{"formula": "crystalline InGaZnO4 (R3m) at a substitutional Ti doping level of 1.4×10²¹/cm³ (In-site fraction 11.1%)", "case": "crystal with Ga and Zn in separate layers, periodic array of neutral dopants, at the undoped r2SCAN lattice, no spin-orbit coupling", "xc": "TASK on r²SCAN geometries", "remark": "not checked against measurements; dopant states pin the Fermi level, so the carrier count is an estimate", "Ti-projected weight of the conduction-band edge [%]": 2.4, "conduction-band-edge spin splitting ΔEc (minority − majority) [eV]": 0.038}
{"formula": "heavily titanium-doped β-Ga2O3 (C2/m) with dopants occupying 8.33% of the gallium sites (3.2×10²¹ atoms/cm³)", "case": "periodic array of neutral dopants, site beside 6 O, at the undoped r2SCAN lattice, no spin-orbit coupling", "xc": "r2SCAN", "remark": "not checked against measurements; dopant states pin the Fermi level, so the carrier count is an estimate", "Ti-projected weight of the conduction-band edge [%]": 16, "conduction-band-edge spin splitting ΔEc (minority − majority) [eV]": 0.072}
{"formula": "P63mc ZnO containing 2.6×10²¹ cm⁻³ of Ti_Zn substitutional defects (6.25% of Zn sites)", "case": "periodic array of neutral dopants, at the undoped r2SCAN lattice, no spin-orbit coupling", "xc": "TASK on r²SCAN geometries", "remark": "not checked against measurements; dopant states pin the Fermi level, so the carrier count is an estimate", "Ti-projected weight of the conduction-band edge [%]": 1.6, "conduction-band-edge spin splitting ΔEc (minority − majority) [eV]": 0.087}